DFT results

MgFBr (P63/mmc), +2.4% uniaxial strain along [1-100], other dimensions held by r2SCAN meta-GGA → mean electron mass 0.39 m_e
ZnMn2Se4 (Fd-3m, No. 227), ε_[001] = +1%, uniaxial by DFT (PBEsol) → density of states within about 0.4 eV of the Fermi level 0.520 states/eV per atom, spin polarisation near the Fermi level 27.36 %, largest spin moment on one atom 3.531 μB, energy relative to the unstrained cell 0.126 meV/atom, uniaxial stress, positive in tension 0.313 GPa
WMoO4 (P-6m2) by DFT (PBEsol) → hole mass (harmonic mean over directions) 0.530 m_e
indium oxyfluoride (Fddd, No. 70), [100], [010] shear strain component = +4.5% by HSE06@PBE → theoretical smallest direct gap 2.984 eV
aluminum antimonide (Cmcm, No. 63) by DFT-LDA (remark: doubtful: it includes the strain energy of another functional's geometry) → energy relative to the zinc blende structure 193.6 meV/atom
CuAl3 (Pm-3m, No. 221) by WC → volume 14.7 Å³/atom
PtMn (R-3m, No. 166) by r2SCAN meta-GGA (remark: not the ground state) → bulk modulus 168 GPa
Al3PAs2 (Imm2) by DFT (PBEsol) → theoretical band gap 1.31 eV